AM05 run on BaSc4Ga5 (#123) (remark: doubtful) finished: DOS within ~0.2 eV of EF = 0.558 states/eV per atom
rSCAN run on Sn2NbSe3Te3 (#156) finished: DOS within ~0.2 eV of EF = 0.466 states/eV per atom
r2SCAN+SOC run on BaZnGa2 (#63) finished: DOS within ~0.2 eV of EF = 0.302 states/eV per atom
DFT-LDA run on VPd5 (#65), -2.4% (100) biaxial strain, out-of-plane dimension fixed finished: DOS within ~0.2 eV of EF = 0.969 states/eV per atom, spin polarization P close to the Fermi level = 24.05 %, largest atomic spin magnetic moment = 0.468 μ_B
GGA-PBEsol run on CoNiSe3 (R-3) finished: DOS within ~0.2 eV of EF = 0.780 states/eV per atom
v2-sregTM run on NbSnS2Se2 (P-3m1), -0.5% biaxial strain in the (0001) plane finished: DOS within ~0.2 eV of EF = 0.363 states/eV per atom
r²SCAN run on CaCu4As2 (#166) finished: DOS within ~0.2 eV of EF = 0.183 states/eV per atom
TASK run on TiCr2S6 (#12), +1.5% axial strain in the [010] direction finished: DOS within ~0.2 eV of EF = 0.389 states/eV per atom, spin polarization P close to the Fermi level = 56.23 %, largest atomic spin magnetic moment = 3.034 μ_B
GGA-PBEsol run on GdPd2Si2 (I4/mmm), -3% uniaxial strain along [001] finished: DOS within ~0.2 eV of EF = 0.496 states/eV per atom, spin polarization P close to the Fermi level = -12.72 %, largest atomic spin magnetic moment = 7.008 μ_B, E_strained − E_unstrained = 5.942 meV/atom, σ_uniaxial (tensile > 0) = -3.518 GPa
r²SCAN run on Ni2CuIn4 (R-3m), on the lattice of Ni2AuIn4 finished: DOS within ~0.2 eV of EF = 0.494 states/eV per atom, Voigt–Reuss–Hill shear modulus = 22.08 GPa, E_Hill = 59.69 GPa, stiffness matrix element C11 = 91.90 GPa, stiffness matrix element C12 = 58.01 GPa, stiffness matrix element C13 = 54.08 GPa
AM05 run on ordered CaIn0.5Ga0.5N (#99) finished: DOS within ~0.2 eV of EF = 0.142 states/eV per atom
r²SCAN run on TaPtS4 (#10), cell parameters taken from TaPtSe4 finished: DOS within ~0.2 eV of EF = 0.515 states/eV per atom